Computed values

With r²SCAN, we obtain for Ba₂O₆SnTi (space group P4/mmm) (remark: doubtful: it includes the strain energy of another functional's geometry) a formation energy of -2.9 eV per atom.
Calculations on ordered GaTe₀.₇₅Se₀.₂₅ (space group P3̄m1) (P-3m1 order with 17% unlike pairs) with PBE+D3(BJ) yield a formation energy of -0.4 eV per atom.
With PBE, we obtain for HfSi₂ (space group Fm3̄m) (remark: doubtful: it includes the strain energy of another functional's geometry) a formation energy of 0.3 eV per atom.
Calculations on GaLi₂Pb (space group P4/mmm) with PBE+D3 yield a formation energy of -0.3 eV per atom.
With MACE-MPA-0+D3(BJ) (machine-learned potential), we obtain for InGa2AlO6 (space group Cm) a formation energy of -2.3 eV per atom.
Calculations on Ba₂S₆TiZr (space group P3̄m1) with PBEsol yield a formation energy of -1.8 eV per atom.
Calculations on rock-salt CaSe with PBE+D3 yield a formation energy of -2.1 eV per atom. In the lab, it shows a formation enthalpy of -368.2 kJ/mol, or -1.908 eV/atom (B1, 298.15 K).
Calculations on PtRhCo2 (space group R-3m) with PBE yield a formation energy of 0.0 eV per atom.
With PBE, we obtain for PbSb₂Si (space group P3m1) (remark: doubtful: it includes the strain energy of another functional's geometry) a formation energy of 0.3 eV per atom.
Calculations on HfSi₃V₄ (space group I4/mcm) with rVV10 (remark: doubtful: it includes the strain energy of another functional's geometry) yield a formation energy of -0.3 eV per atom.
Calculations on Mo₃Ta (space group Cmmm) with PBEsol yield a formation energy of -0.1 eV per atom.
Calculations on Ni₂ReZn (space group Pmmm) with PET-OMat-S (machine-learned potential) yield a formation energy of 0.0 eV per atom.
With rev-vdW-DF2, we obtain for ordered Hf₀.₅Zr₀.₅Se₂ (space group P3̄m1) a formation energy of -1.4 eV per atom.
Calculations on IrCu3 (space group Cmmm) with PBEsol yield a formation energy of 0.1 eV per atom.
Calculations on Li8SiO6 (space group P63cm) with MACE-MPA-0+D3(BJ) (machine-learned potential) yield a formation energy of -2.4 eV per atom.
Calculations on Co3Cu3Al2 (space group R-3m) with PET-OMat-S (machine-learned potential) yield a formation energy of -0.1 eV per atom.